Computed values

Task: estimate the r2SCAN ΔSCF on HSE06 geometries result for a Si atom (bonded to 3 O at 1.61 to 1.64 Å and 1 Si at 2.38 Å; 1.1 Å from the defect's centre; 4.1 Å into the amorphous SiO2 from the interface) at an O vacancy (charge 0; 4.7 Å into the amorphous SiO2 from the interface) in a stack of SiO2 on Si0.75Ge0.25(110) strained to Si (remark: atoms' shifts narrowly missed their lab check; one small model of the interface; the frozen core made Si's shifts 12% too large in test molecules; includes this model's interface dipole).
Answer: shift in the silicon 2p core-electron binding energy from its mean inside the pristine Si0.75Ge0.25 3.14 eV

Q: What does HSE06 give for Bi on Ge's site next to a vacancy of Ge in diamond-cubic Ge (space group Fd-3m) (net spin 2 μB at charge -1 and 1 μB at charge -2) (remark: the spin is unsure; depends on the cell's size; such barriers missed their lab check, and real ones can be far lower)?
A: The E_b (Marcus), electron capture, q = -1 is 0.62 eV and the Marcus barrier height for hole trapping at the defect with charge -2 is 0.49 eV.

Q: What does HSE06 + Boltzmann transport with a constant mean free path give for La4Rh3 (space group I-43d) (r2SCAN structure) (remark: the same calculation in r2SCAN missed its lab check)?
A: The apparent carrier concentration from the magnitude of the mean Hall coefficient at 295 K is 3.91 ×10²² cm⁻³ and the μ_Hall/ℓ (T = 295 K, MFP ℓ in nm) is 0.629 cm2/V·s.

Task: estimate the LDA result for ZrO2:Gd (Pca2₁, 12.5% cation-site substitution, 3.12% of O sites vacant for charge balance) (film orientation (111), biaxial strain 0%, alloy model: one Zr28Gd4O62 SQS, domain state: single, tensor axes: 1 = long axis, 3 = P direction from the fluorite reference) (remark: not checked against measurements; a more distorted form of the stress-free polar phase is lower; functionals disagree widely).
Answer: piezoelectric tensor element e33 -0.55 C m⁻²

Q: What does r2SCAN-D4//ωB97X-D3(BJ) give for the gas-phase proton-transfer reaction TiI4 + HCOOH → Ti(HCOO)I3 + HI (remark: the same calculation in ωB97M-V missed its lab check on activation energies)?
A: The 298 K activation enthalpy for the singlet channel measured from the separated-reactant asymptote is 21.4 kJ mol⁻¹.

Q: What does CCSD(T)//ωB97X-D3(BJ) give for the metathesis reaction VOCl3 + Al(CH3)3 → VO(CH3)Cl2 + Al(CH3)2Cl in the gas phase (remark: not checked against measurements; its basis overbinds saddles with such heavy atoms, so the barrier is probably too low)?
A: The 298 K activation enthalpy for the singlet channel measured from the separated-reactant asymptote is -24.5 kJ mol⁻¹.

Q: What does r²SCAN give for a Si dangling bond (backed by two Si and one O) near the interface of HfO2 on Si(001) (0.6 Å into the Si from interface 2, the lower (001) face of Si against HfO2, total charge 0, reaction: Si• + H2 → Si-H + H) (remark: one path at one site in one model; the released atom ends up bonded, not free; the same calculation in HSE06 missed its lab check)?
A: The activation barrier in the forward direction is 0.68 eV, the reverse barrier is 0.71 eV and the reaction energy, ΔE is -0.02 eV.

Q: What does r²SCAN give for layered hexagonal phase of GaN containing calcium at 4.17% and tantalum at 2.08% of the cation sites, constrained to stay flat (no applied stress, one SQS realization with cell contents Ga45Ca2TaN48) (remark: the same calculation in HSE06 missed its lab check)?
A: The calculated band gap (counting any defect levels) is 1.76 eV.

Q: What does PBEsol give for C interstitial at the asymmetric 22° (10 -9 -1 7)/(5 -11 6 7) grain boundary in hcp Ru (position 63 in the MLIP stability order of 101 sites (most stable = 1), coverage of 0.84 solute atoms per nm²) (remark: not checked against measurements)?
A: The solute segregation energy with respect to the most stable solute site in bulk Ru (negative for attraction) is -0.43 eV.

Q: What does PBEsol give for the step along [1-11] on the (110) surface of RuAl (space group Pm-3m) (unreconstructed monatomic step, vicinal (4 3 -1) surface, terrace width 8.5 Å, Ru atom with coordination number 12 (cutoff 3.09 Å))?
A: The outward displacement from the bulk position normal to the vicinal surface is 0.14 angstrom, the mean bond strain with respect to the bulk crystal is 0.6 % and the occupied d-band center relative to the Fermi level is -2.14 eV.

Task: estimate the ωB97M-V//r2SCAN+rVV10 result for the etch step *Ga + *OH + HI(g) → *Ga-I + H2O(g) (HI turning OH into H2O) on GaAs(110), with one OH on each top Ga and one H on each top As (surface unit cell of 1.35 nm²) (remark: not checked against measurements; a higher saddle may lie on the way; the saddle covers only a later part of the step; the saddle covers only part of the step; the surface is metastable, as it has a lower form).
Answer: barrier for the reverse step, starting from the adsorbed products 0.68 eV

Task: estimate the r2SCAN+rVV10 result for an unsupported (001) nanosheet comprising 6 cationic layers of t-HfO2 (P42/nmc) (Miller indices referred to a 3.6 × 3.6 × 5.2 Å cell, 2 HCl adsorbed per 25 Å² surface cell on each side) (remark: not checked against measurements).
Answer: bulk-referenced out-of-plane strain between cation planes 1 and 2 (labeled from the surface, two-face average) -1.3 %, bulk-referenced out-of-plane strain between cation planes 2 and 3 (labeled from the surface, two-face average) 0.1 % and bulk-referenced out-of-plane strain between cation planes 3 and 4 (labeled from the surface, two-face average) 0.0 %

Q: What does rev-vdW-DF2 give for the reaction BHOC(CF3)(CHC(CF3)(O))* → hfac* + BH* on Rh(211) (hfac: hexafluoroacetylacetonate) (remark: this method missed its lab check; further bonds break past the saddle)?
A: The energy barrier for the surface reaction from the adsorbed initial state is 0.70 eV.

Task: estimate the harmonic transition-state theory on RPBE//rev-vdW-DF2 result for SiClCH2CHCH2* → CH2CHCH2* + SiCl* on Ni/Si-terminated NiSi(111).
Answer: common logarithm of the rate constant of the back reaction in s⁻¹ per site, at 300 °C and unit coverages -0.7

Q: What does ωB97M-V/SMD//B3LYP-D4 give for Si(CH3)3-OSi(OH)3 (a model compound for silanized oxides or low-k films) undergoing Si–O cleavage by NH2O⁻ in aqueous medium (microsolvated by 3 extra waters, 1 mol/L etchant, associative route) (remark: this method missed its lab check; the change with temperature is unreliable)?
A: The ΔG‡ at 80 °C (maximum rise in G from the reactants or any prior minimum) is 90.0 kJ mol⁻¹ and the log10 of the reaction rate per bond in 1/s from the Eyring equation at 80 °C with 1 M etchant is -0.4.

Q: What does unimolecular rate theory on ωB97M-V//PBE0-D3(BJ) give for gaseous SiH4 (partial pressure 10 Pa in 100 Pa of N2) (remark: this method missed its lab check on main-group rates)?
A: The log₁₀ of the overall single-step unimolecular decomposition rate (s⁻¹) at 100 °C is -20.8, the log₁₀ of the overall single-step unimolecular decomposition rate (s⁻¹) at 200 °C is -13.9, the log₁₀ of the overall single-step unimolecular decomposition rate (s⁻¹) at 300 °C is -9.4, the log₁₀ of the overall single-step unimolecular decomposition rate (s⁻¹) at 400 °C is -6.3 and the T(k_tot = 0.01 s⁻¹) for one-step unimolecular decomposition is 620 °C.

Q: What does HSE06 on r2SCAN geometries give for an O atom (bonded to 1 In and 3 Zn; 3.59 Å from the defect) at an O vacancy holding one H (charge +1; as H on metal; the missing O was bonded to 1 In, 1 Ga and 1 Zn; nearest metals Ga at 1.8 Å, In at 2.0 Å, Zn at 2.8 Å, In at 3.4 Å and Zn at 3.7 Å) in amorphous mixed oxide of indium, gallium and zinc in the atomic proportions 5:1:6 (remark: such values missed their lab check; a learned potential made the glass; the sign means little, as η is near 1)?
A: The ¹⁷O quadrupolar coupling constant C_Q is -1.64 MHz.

Task: estimate the LAK on r2SCAN geometries result for an In atom (bonded to 5 O; 3.05 Å from the defect) at an O vacancy holding one H (charge -1; as H on metal; the missing O was bonded to 2 In, 1 Ga and 1 Zn; nearest metals Zn at 2.1 Å, Ga at 2.2 Å, In at 2.6 Å, Ga at 3.2 Å and In at 3.2 Å) in a-InGaZnO4 at a low density of 4.75 g/cm³ (remark: such values missed their lab check, which had only other elements; a learned potential made the glass; it may ionize in a larger cell; metals trap two of the electrons, and in HSE06 such forms are almost never as stable as charge +1; includes a lasting rearrangement of the glass).
Answer: quadrupole coupling constant C_Q of ¹¹⁵In -115 MHz

Q: What does transition-state theory on rev-vdW-DF2//r2SCAN+rVV10 give for the reaction RuO2(OH)(μ-O)* + H2 → RuHO2(μ-O)* + H2O on methylated amorphous SiO2 (a model of SiOCH), with 2.8 Si-CH3 and 1.4 OH per nm², carrying the product of C-H* + RuO4 → C-(RuO4·H)* (lateral cell area 1.45 nm², under 10 Pa of gas) (remark: not checked against measurements; one patch of a glass that a learned potential made; the slab may have a lower form; with estimated vibrations)?
A: The log10 of the surface reaction rate constant relative to the adsorbed state, k in s⁻¹, T = 250 °C is -1.9.

Task: estimate the harmonic transition-state theory on RPBE//rev-vdW-DF2 result for the reaction H2* → 2 H* on Mo(110) precovered with 1.7 (Cp) per nm² (1.75 nm² cell).
Answer: log₁₀ of the forward rate constant k_f (s⁻¹) at 200 °C 12.8, log₁₀ of the forward rate constant k_f (s⁻¹) at 300 °C 12.9, log₁₀ of the forward rate constant k_f (s⁻¹) at 400 °C 12.9, common logarithm of the rate constant of the back reaction in s⁻¹ per site, at 300 °C and unit coverages 6.8 and log10 of the reactive sticking probability at 300 °C, assuming no blocking by the layer -0.4

Q: What does r2SCAN+rVV10 give for pyrrole adsorbed on Si(100)-(2×1), with one H on each dimer atom (intact molecule, surface coverage 0.85 nm^-2)?
A: The surface preparation energy (distortion to the adsorption geometry) is 0.01 eV, the adsorbate distortion energy is 0.00 eV, the interaction term of the adsorption energy, with adsorbate and surface in their deformed geometries is -0.30 eV and the E_ads,nl (nonlocal dispersion part of the adsorption energy) is -0.18 eV.

Task: estimate the a collision-limit estimate on ωB97M(2)//PBE0-D3(BJ) result for the gas-phase reaction MoCl5(OH) → MoCl5 + OH (remark: not checked against measurements).
Answer: upper-bound log10 k(p→∞) at 200 °C, with k in s⁻¹ -4.5, upper-bound log10 k(p→∞) at 300 °C, with k in s⁻¹ -0.7 and upper-bound log10 k(p→∞) at 400 °C, with k in s⁻¹ 2.0

Q: What does r2SCAN+rVV10 give for a slab model of the monoclinic Hf0.5Zr0.5O2 (111) surface (P21/c, free-standing, 5 cation layers) (Hf and Zr on alternating planes, each surface covered with 1 HCl per 49 Å² cell) (remark: not checked against measurements; sensitive to the arrangement of H; the k-mesh can miss a band edge)?
A: The electron affinity (EA) from the bulk conduction band minimum, higher-vacuum-level face is 3.84 eV and the χ (bulk CBM, lower-E_vac side) is 3.81 eV.

Task: estimate the HSE06 result for Pd at an interstitial site in 2H-WSe2 (space group P63/mmc) (remark: a lower state may be missing; a further charge may be stable; this method missed its lab check).
Answer: only stable charge state q 0.00 e